Calculated properties

| Compound | Symmetry | Case | Method | Remark | Common logarithm of the equilibrium Br-to-host atom ratio in solid solution at 100 °C | Common logarithm of the equilibrium Br-to-host atom ratio in solid solution at 400 °C | Common logarithm of the equilibrium Br-to-host atom ratio in solid solution at 800 °C |
|---|---|---|---|---|---|---|---|
| tungsten carbide | P-6m2, hexagonal | point defect Br_i, kick-out configuration with Br on the C site, in equilibrium with 1 bar HBr and 1 bar H2, provided no compound precipitates | RPBE on rescaled r²SCAN geometries | not checked against measurements; the small cell strains the interstitial, raising its energy | -159.4 | -90.7 | -58.8 |
| iridium monosilicide | Pnma, orthorhombic | point defect Br_i, kick-out configuration with Br on the Si site, in equilibrium with 1 bar HBr and 1 bar H2, provided no compound precipitates | RPBE on rescaled r²SCAN geometries | not checked against measurements; the lowest interstitial has a host atom off its site, which may take a high barrier to reach; the small cell strains the interstitial, raising its energy | -89.6 | -51.9 | -34.2 |
| platinum dialuminide | Fm-3m, cubic | point defect Br_i, kick-out configuration with Br on the Pt site, in equilibrium with 1 bar HBr and 1 bar H2, provided no compound precipitates | PBEsol on rescaled r²SCAN geometries | not checked against measurements; the lowest interstitial has a host atom off its site, which may take a high barrier to reach; in the undisturbed crystal it would dissolve less, bind to vacancies much more strongly and perhaps move faster | -22.7 | -14.4 | -10.5 |
| tantalum | Im-3m, cubic | point defect Br_i, HBr and H2 partial pressures of 1 bar each, compound formation neglected | r²SCAN+rVV10 on rescaled r²SCAN geometries | not checked against measurements | -61.2 | -36.2 | -24.6 |